First-principles data

r²SCAN gives Dy3GaO6 (space group Cmc21) a formation energy of -3.5 eV per atom.